DFT results

[r2SCAN] amorphous multicomponent oxide with In, Ga and Zn cations in a mole ratio of 2:3:1, O atom (bonded to 1 In and 2 Zn at 1.86 to 2.06 Å), defect-free, quenched sample 3 (remark: such values missed their lab check; a learned potential made the glass): nuclear quadrupole coupling constant C_Q of ¹⁷O = 4.60 MHz, electric field gradient asymmetry parameter = 0.85
[LAK on r²SCAN geometries] gallium zinc oxide (amorphous, 5 Ga per 1 Zn), O atom (bonded to 3 Ga; 3.21 Å from the defect) at interstitial H (charge -1; as a hydroxyl; nearest metals Ga at 2.3 Å, Ga at 2.3 Å, Zn at 3.0 Å, Ga at 3.0 Å and Ga at 3.1 Å) (remark: such values missed their lab check; a learned potential made the glass; the structure isn't a minimum in HSE06; metals trap two of the electrons): nuclear quadrupole coupling constant C_Q of ¹⁷O = 5.51 MHz